Computed values

## amorphous InGaZnO4 (cooled at 270 K/ps), In atom (neighbours O at 2.16, 2.17, 2.18, 2.18 and 2.24 Å; nearest metal Ga at 2.87 Å; 2.14 Å from the defect) at an O vacancy (charge +1; the missing O was bonded to 3 In and 1 Ga; nearest metals In at 1.5 Å, In at 2.1 Å, In at 2.4 Å, Ga at 2.8 Å and In at 3.6 Å)
r²SCAN results
remark: not checked against measurements; a learned potential made the glass; this method's Ga and In couplings were 30 to 70% too small in two measured radicals; the isotropic part lacks core polarization; this form is never the stable one in HSE06
Fermi contact term for ¹¹⁵In: 1982 MHz
principal value of A(¹¹⁵In) with the smallest magnitude: 1915 MHz
principal ¹¹⁵In hyperfine coupling constant of intermediate magnitude: 1922 MHz
¹¹⁵In A-tensor principal value (largest by absolute value): 2109 MHz